DFT results

formula, system, theory, remark, result
reaction Rh(MeCp)(chd)* + O* → Rh(MeCp)* + cyclo[CH(O)CH2CH2CHCHCH]* on Rh(111), "chd: 1,3-cyclohexadiene", RPBE//rev-vdW-DF2, this method puts whole depositions too far uphill, reaction energy (each species adsorbed separately) -1.27 eV
CH3OH* → CH3O* + H* on Ru(10-15) precovered with 8.9 O/nm², slab area 1.35 × 10⁻¹⁴ cm² per cell, rev-vdW-DF2, "not checked against measurements; the layer rearranges into a higher form than its reference, and a lower one may exist; the search may have missed a lower arrangement of the layer", reaction energy (each species adsorbed separately) 0.31 eV
(000-1)-oriented 4H-SiC with its surface capped by H atoms, "reaction Cl(g) + H* → HCl(g) (abstraction by a radical) at a surface C atom, simulation box cross-sectional area: 0.98 nm2", HSE06-D3(BJ)//r²SCAN+rVV10 with a ωB97M-V cluster correction, not checked against measurements, reaction energy (from the separated reactants to the separated products) -0.03 eV
clean TiN(100), "etch step *NH2 + *NH → *N + NH3(g) (NH3 forming from NH2 and a neighbouring NH; once the site has reacted with 3 HBr), periodic surface cell, 1.16 nm² in area", r²SCAN+rVV10, not checked against measurements; the initial surface may have a lower form; the reference surface relaxed to a lower form, reaction energy (to the separated products) 0.15 eV
(100)-(2×1) Si0.5Ge0.5 with one Cl on each dimer atom, "etch step (*Ge)(*Si)(*SiCl)GeCl + Cl(g) → (*Si)(*SiCl)GeCl2 + *Ge• (Cl• breaking the Ge-Ge back bond), at a site where one Ge atom starts bonded to Cl at 2.16, Si at 2.41, Si at 2.47, Ge at 2.44 Å, 1.22 nm² cell", RPBE//r²SCAN+rVV10, not checked against measurements; its electronic state is in doubt; one random arrangement of the alloy; other bonds change too; without the halogen atom's spin-orbit coupling, reaction energy (from the separated reactants to the product) -0.64 eV
the reaction N(CH3)2* → CH3NCH2* + H* on Si-terminated TaSi2(10-12) precovered with 11.8 Si per nm², 1.53 nm² cell, optB88-vdW//rev-vdW-DF2, not checked against measurements, reaction energy (each species adsorbed separately) -0.24 eV
the reaction CH2CO* → CH2* + CO* on Ir(100), -, optB88-vdW//rev-vdW-DF2, not checked against measurements, reaction energy (each species adsorbed separately) -0.69 eV
the reaction N2O* → NO* + N* on Mo(110) precovered with 2.7 CH2CHCH2 per nm², 1.12 nm² cell, optB88-vdW//rev-vdW-DF2, not checked against measurements; an adsorbed state may be short-lived; it may split as it lands, reaction energy (each species adsorbed separately) -1.83 eV
a-Si3N4 with 4.3 NH2/nm² and 4.3 NH/nm², "etch step (*N)3Si(NH2) + HF(g) + HF(g) → (*N)3SiF + HF(g) + NH3(g) (HF replacing NH2, with a second HF as the proton's relay), initial coordination shell of the reacting Si: 4 N at 1.72, 1.75, 1.77 and 1.77 Å, scissile bond 1.72 Å, supercell area 1.16 nm²", rev-vdW-DF2//r²SCAN+rVV10, "not checked against measurements; its edge-sharing tetrahedra may be unusually reactive; one patch of a glass that a learned potential made; one site of one small amorphous model; the surface is metastable, as it has a lower form", "reaction energy (from the separated reactants to the separated products) -0.98 eV; reaction energy (from the separated reactants to the adsorbed products, before desorption) -1.86 eV; desorption energy of both gaseous products 0.88 eV"
a-SiO2 with OH:Si = 1:6 (Si36O75H6 cell), "reaction Si-O + CH3OH → Si-OCH3 + H-O of one molecule with one Si-O bond, one site chosen for a low-lying TS, d(Si–O) = 1.63 Å, ∠Si–O–Si = 136°, 4 O on the attacked Si, 2 Si on the leaving O", r²SCAN+rVV10, this method missed its lab check on reaction energies; the glass is a bond-switching model, "reaction energy (from the free gas and the empty glass, negative if favourable) -0.17 eV"
CH2CN* dissociation into CH2* and CN* on the Ni/Si-terminated NiSi(111) surface, -, rev-vdW-DF2, not checked against measurements, reaction energy (each species adsorbed separately) 0.36 eV
"hydroxylated α-Al2O3 substrate, (0001) face, bridging OH site density 15.3 nm⁻²", "reaction O-H* + O-SiH(NMe2)2* → (O)2SiH(NMe2)* + HNMe2 (later ligand exchange; following O-H* + SiH(NMe2)3 → O-SiH(NMe2)2* + HNMe2; the grafted Si is bonded to one O of the surface), slab model with a 1.37 nm² lateral cell", RPBE//r²SCAN+rVV10, not checked against measurements; other bonds change too; the by-product is still bonded, "reaction energy (to the adsorbed products, before desorption) 0.40 eV; desorption energy of the gaseous product -0.69 eV"
"CH3* → CH2* + H* on RhAl(110), Al/Rh termination, 7.9 CH3 per nm² precoverage", slab area 1.01 × 10⁻¹⁴ cm² per cell, optB88-vdW//rev-vdW-DF2, not checked against measurements, reaction energy (each species adsorbed separately) 0.36 eV
the reaction MoOBr2* → MoOBr* + Br* on Si-terminated Mo5Si3(110), -, optB88-vdW//rev-vdW-DF2, this method puts whole depositions too far uphill, reaction energy (each species adsorbed separately) -0.16 eV
Si2N2O with an amorphous structure, "reaction Si-N + HCl → Si-Cl + H-N of one molecule with one Si-N bond, attack on Si bonded to 4 N, cleaving one typical 1.7 Å bond to N that links 3 Si, at 111° and 116° to that bond", r²SCAN on r²SCAN+rVV10 geometries, the same calculation in r2SCAN+rVV10 missed its lab check on reaction energies; a learned potential made the glass; the molecule splits at another bond first; the attacked bond doesn't fully break, "reaction energy (from the free gas and the empty glass, negative if favourable) 1.19 eV"
"transfer of one chlorine atom from NiCl2* to the surface, leaving NiCl*, on NiAl(110) (Al/Ni-terminated, 7.5 preadsorbed CH3/nm²)", slab area 0.94 × 10⁻¹⁴ cm² per cell, r²SCAN+rVV10//rev-vdW-DF2, "this method puts whole depositions too far uphill; the layer rearranges into a higher form than its reference, and a lower one may exist; the layer rearranges into a lower form than its reference; an adsorbed state may be short-lived; the layer has a lower arrangement that the search missed", reaction energy (each species adsorbed separately) -1.10 eV
reaction Cu(dmap)* + H* → Cu* + Hdmap* on Al/Cu-terminated θ-CuAl2(101), "Hdmap: 1-dimethylamino-2-propanol, dmap: 1-dimethylamino-2-propoxide", rev-vdW-DF2, this method puts whole depositions too far uphill, reaction energy (each species adsorbed separately) 0.77 eV
otherwise hydrogen-covered InN(0001) surface, "reaction GaCl(g) + NH2* → NH(GaHCl)* (insertion in a surface bond) at a surface In atom, θ_H = 0.75 ML, neighbouring In site occupied by H, cell area 1.30 nm²", rev-vdW-DF2//r²SCAN+rVV10, not checked against measurements; other bonds change too; the surface rearranged as it relaxed, reaction energy (from the separated reactants to the product) -0.70 eV
hydrogen transfer from SiHCH3* to the Sc/Si-terminated ScSi(010) surface (c < a < b axis convention) to give SiCH3* and H*, -, r²SCAN+rVV10//rev-vdW-DF2, not checked against measurements, reaction energy (each species adsorbed separately) -0.21 eV
amorphous SiO2 with 4.1 OH per nm², "reaction O-H* + O-GaCl2* → (O)2GaCl* + HCl (later ligand exchange; following O-H* + GaCl3 → O-GaCl2* + HCl; the grafted Ga is bonded to one O and one OH of the surface), 1.45 nm² cell", RPBE//r²SCAN+rVV10, not checked against measurements; one patch of a glass that a learned potential made, "reaction energy (to the separated products, at the best site found) 1.57 eV"
"AlH(CH3)2* → AlH(CH3)* + CH3* over IrAl(110) terminated by Al and Ir, PF3 precoverage 2.9 nm⁻²", slab area 1.02 × 10⁻¹⁴ cm² per cell, RPBE//rev-vdW-DF2, this method puts whole depositions too far uphill; a bond is so stretched that an adsorbate may be little more than its pieces, reaction energy (each species adsorbed separately) -0.44 eV
otherwise clean AlSb(110) surface, "reaction CH3* + H* → CH4(g) (recombinative desorption) at two bonded surface atoms (Al-CH3 and Sb-H), slab model with a 1.61 nm² lateral cell", HSE06-D3(BJ)//r²SCAN+rVV10, not checked against measurements, "reaction energy (to the separated products) -0.02 eV; reaction energy (to the adsorbed products, before desorption) -0.26 eV; desorption energy of the gaseous product 0.24 eV"
reaction Al(iPr-amd)(CH3)* → Al(CH3)* + iPr-amd* on Al/Cu-terminated η2-CuAl(001) (axes b < c < a), "iPr-amd: N,N'-diisopropylacetamidinate", RPBE//rev-vdW-DF2, this method puts whole depositions too far uphill, reaction energy (each species adsorbed separately) -0.32 eV
"Si(100)-(2×1) slab fully H-capped at the dimers, one H per dimer atom", "etch step (*Si)2(*SiH)SiF + F(g) → (*Si)(*SiH)SiF2 + *Si• (F• breaking the Si-Si back bond), periodic surface cell, 1.18 nm² in area", RPBE//r²SCAN+rVV10, not checked against measurements, reaction energy (from the separated reactants to the product) -3.37 eV
acac* + H2O2* → Hacac* + OOH* on Pt(111), "Hacac: acetylacetone (enol), acac: acetylacetonate", RPBE//rev-vdW-DF2, not checked against measurements, reaction energy (each species adsorbed separately) 0.10 eV
GeO2 with an amorphous structure, "reaction Ge-O + NH3 → Ge-NH2 + H-O of one molecule with one Ge-O bond, one site chosen for a low-lying TS, d(Ge–O) = 1.77 Å, ∠Ge–O–Ge = 114°, 4 O on the attacked Ge, 2 Ge on the leaving O", PBE0-D3(BJ) on r²SCAN+rVV10 geometries, the same calculation in r2SCAN+rVV10 missed its lab check on reaction energies; a learned potential made the glass, "reaction energy (from the free gas and the empty glass, negative if favourable) -0.65 eV"
monoclinic-phase HfO2(-111) with no adsorbates, "reaction MoCl5 → MoCl4* + Cl* (dissociative adsorption), slab model with a 1.31 nm² lateral cell", r²SCAN+rVV10, not checked against measurements; the product has a lower form, reaction energy (from the separated reactants to the product) -3.83 eV
amorphous InGaZnO4 with 6.9 OH per nm², "reaction O-H* + O-GaEt2* → (O)2GaEt* + C2H6 (later ligand exchange; following O-H* + GaEt3 → O-GaEt2* + C2H6; the grafted Ga is bonded to two O of the surface), 1.16 nm² cell", HSE06-D3(BJ)//r²SCAN+rVV10, not checked against measurements; one patch of a glass that a learned potential made, "reaction energy (to the separated products) 0.01 eV; reaction energy (to the adsorbed products, before desorption) 0.90 eV"
"hydroxylated monoclinic ZrO2(-111), with 4.5 bridging OH per nm²", "reaction O-Zr(C5H5)(NMe2)2* → O-ZrH(C5H5)(NMe2)* + MeN=CH2 (β-hydride elimination; following O-H* + ZrCp(NMe2)3 → O-Zr(C5H5)(NMe2)2* + HNMe2; the grafted Zr is bonded to two O of the surface), 1.33 nm² cell", r²SCAN+rVV10, not checked against measurements, "reaction energy (to the separated products) 1.84 eV; reaction energy (to the adsorbed products, before desorption) 0.97 eV; desorption energy of the gaseous product 0.86 eV"
otherwise clean Ge(001)-2×1, "reaction SiH2Cl* → SiHCl* + H* (decomposition of an adsorbed fragment; the group's H moves to a surface Ge atom that is two bonds from its site, and its Si atom bonds to a surface Ge atom that is two bonds from its site) at the two atoms of one dimer (Ge-SiH2Cl and Sn-Cl), 2.56 nm² cell", rev-vdW-DF2//r²SCAN+rVV10, "not checked against measurements; a state with two lone dangling bonds may have a lower, spin-polarized form; the reference surface relaxed to a lower form", reaction energy 0.58 eV
surface dissociation step CoH(PF3)* + * → Co(PF3)* + H* on Co/Si-terminated CoSi2(110), -, rev-vdW-DF2, this method puts whole depositions too far uphill, reaction energy (each species adsorbed separately) -0.68 eV
otherwise bare GaAs (110) face strained +1.5% parallel to the surface, "reaction H* + H* → H2(g) (recombinative desorption) at two bonded surface atoms (Ga-H and As-H), slab model with a 1.39 nm² lateral cell", RPBE//r²SCAN+rVV10, not checked against measurements, "reaction energy (to the separated products) -0.15 eV; reaction energy (to the adsorbed products, before desorption) -0.08 eV; desorption energy of the gaseous product -0.07 eV"